PET-OMat-S (machine-learned potential) predicts that B4P2AsSb (space group P3m1, trigonal) has a volume of 14 Å³ per atom.